compound  symmetry  case  theory  result
MoWO6  Pm  [010] axis strained uniaxially by -2.4%  rVV10  lattice parameter a 3.902 angstrom; b 3.656 angstrom; c-axis lattice parameter 7.417 angstrom; ρ_calc 6.054 g cm⁻³; nearest-neighbor distance averaged over all atoms 1.783 angstrom; d_min(Mo–first shell) 1.686 angstrom
Si4C3Ge  Cm  -  DFT (PBE)  lattice parameter a 10.84 angstrom; b 2.789 angstrom; c-axis lattice parameter 6.762 angstrom; ρ_calc 3.643 g cm⁻³; nearest-neighbor distance averaged over all atoms 1.876 angstrom; β angle of the conventional unit cell 99.79 °